| Formula | Space group | Functional | Extinction coefficient k of the film at 365 nm | n (film, λ = 365 nm) |
|---|---|---|---|---|
| Cu4HgNd | F-43m, no. 216 | r²SCAN, with independent particles | 2.59 | 1.78 |
| Zr2MoRu | Fm-3m | r²SCAN, with independent particles | 3.31 | 3.12 |
| Zr4AgIn3 | I4/mmm | r²SCAN, with independent particles | 2.43 | 2.58 |
| SnTeZr | I4/mmm, no. 139 | r²SCAN+rVV10, with independent particles | 1.95 | 3.17 |
| AlEr5 | P-62m, no. 189 | r²SCAN+rVV10, with independent particles | 2.95 | 1.82 |
| BiFeO15Pb4Ti4 | Cmm2, no. 35 | r²SCAN+U with the gap of HSE06, with independent particles | 0.01 | 2.69 |
| Co2Ge2Th | I4/mmm, no. 139 | r²SCAN, with independent particles | 2.12 | 3.04 |
| AsNTi3 | Cmcm, no. 63 | r²SCAN, with independent particles | 2.13 | 2.15 |
| IrSc3Si3 | Pnma, no. 62 | r²SCAN, with independent particles | 2.33 | 2.69 |
| Mn2O5V | Pnma, no. 62 | r²SCAN+U with the gap of HSE06, with independent particles | 0.48 | 2.77 |
| NiSb2Sm | P4/nmm, no. 129 | r²SCAN, with independent particles | 2.22 | 2.22 |
| BCo6Zr2 | Fm-3m, no. 225 | r²SCAN, with independent particles | 3.47 | 2.38 |
| SbTe2 | P-3m1, no. 164 | r²SCAN+D4, with independent particles | 4.09 | 2.23 |
| Fe21O23 | P1, no. 1 | r²SCAN+U with the gap of HSE06, with independent particles | 0.26 | 2.57 |
| Ba2MnO3 | C2/c, no. 15 | r²SCAN with the gap of HSE06, with independent particles | 0.13 | 2.46 |
| HfIn | R-3m | r²SCAN, with independent particles | 3.21 | 1.99 |
| P3SZr2 | P4mm, no. 99 | r²SCAN+rVV10, with independent particles | 2.41 | 3.03 |
| O4Sc2Zn spinel | - | r²SCAN with the gap of HSE06, with independent particles | 0.00 | 2.06 |
| CaPdSn | Pnma | r²SCAN+rVV10, with independent particles | 2.26 | 1.60 |
| Nd6TbTe8 | Fm-3m, no. 225 | r²SCAN, with independent particles | 0.97 | 2.66 |
| NaSc3Se4 | P6_3/mmc, no. 194 | r²SCAN, with independent particles | 1.00 | 2.67 |
| CaNb6Sn6 | P6/mmm, no. 191 | r²SCAN+rVV10, with independent particles | 2.32 | 2.91 |
| Fe3Ge2Zr | P6_3/mmc, no. 194 | r²SCAN, with independent particles | 2.21 | 2.44 |
| hexagonal dicobalt germanide | - | r²SCAN, with independent particles | 2.16 | 2.46 |
| O9ScV3 | C2/c, no. 15 | r²SCAN+U with the gap of HSE06, with independent particles | 0.00 | 2.22 |
| HgHo6S4 | Cmcm, no. 63 | r²SCAN, with independent particles | 1.49 | 1.76 |
| InN3Ti4 | P6_3/mmc, no. 194 | r²SCAN, with independent particles | 1.93 | 1.81 |
| Cl4MnTl2 | I4/mmm, no. 139 | r²SCAN+rVV10 with the gap of HSE06, with independent particles | 0.00 | 2.10 |
| AlCuHg2Te4 | Pmn2_1, no. 31 | r²SCAN+rVV10 with the gap of HSE06, with independent particles | 1.54 | 3.07 |
| NiO4Ta | I4_1md, no. 109 | r²SCAN with the gap of HSE06, with independent particles | 0.68 | 2.20 |
| CuHfZr2 | Cmcm, no. 63 | r²SCAN, with independent particles | 2.78 | 1.90 |
| Hf2N2Sc | Immm, no. 71 | r²SCAN, with independent particles | 2.10 | 2.04 |